Ge-for-Al substitution at the (101)[010] symmetric tilt grain boundary in the θ phase CuAl2, one impurity atom per 0.92 nm²; DFT (PBEsol) (remark: not checked against measurements; a lower structure of the clean boundary exists); lowest segregation energy, referenced to a substitutional site in bulk CuAl2 (negative values favour segregation): -0.01 eV
P substituting for Cu at the coincidence interface of Al-terminated θ-CuAl2(001) with Ta-terminated WC-type TaN(0001), one solute atom per 1.08 nm², matched at 3:15 surface cells, rotated by 15°, TaN strained by 0.1% and -3.7%; RPBE (remark: not checked against measurements; an idealized interface, with no sites tried inside the TaN); lowest segregation energy, referenced to a substitutional site in bulk CuAl2 (negative values favour segregation): -0.78 eV